crystal; space group; system; theory; remark; surface energy γ [J/m^2]
M'-type YTaO4(0 1 0) surface; -; t_film = 16.3 Å; MACE-MPA-0+D3(BJ) (machine-learned potential); -; 0.93
Al2AsN(0 1 0) surface; Cm, monoclinic; t_film = 3.6 Å; LDA; doubtful: it includes the strain energy of another functional's geometry; 0.50